Calculated properties

* the reaction Ir(MeCp)(chd)(g) + 12 HCOOH(g) → Ir(s) + 24 CO(g) + 39/2 H2(g), chd: 1,3-cyclohexadiene: ωB97M-V with measured sublimation enthalpies (remark: this method missed its lab check) enthalpy of reaction at 298 K 18.52 eV
* reaction Ru(MeCp)2(g) + 17 CH3CH2OH(g) → Ru(s) + 17 CH3CHO(g) + 12 CH4(g): ωB97M(2) with measured sublimation enthalpies (remark: the same calculation in ωB97M-V missed its lab check) enthalpy of reaction at 298 K 1.64 eV
* the reaction 2 MoOF4(g) + 3/2 N2H4(g) → Mo(s) + MoO2F2(g) + 3/2 N2(g) + 6 HF(g): ωB97M(2) with measured sublimation enthalpies (remark: the same calculation in ωB97M-V missed its lab check) enthalpy of reaction at 298 K -0.76 eV
* the reaction Rh(acac)3(g) + 9 (CH3)2NNH2(g) → Rh(s) + 9 CH3NCH2(g) + 9 HCN(g) + 6 CO(g) + 39/2 H2(g), acac: acetylacetonate: ωB97M-V with measured sublimation enthalpies (remark: this method missed its lab check) enthalpy of reaction at 298 K 18.35 eV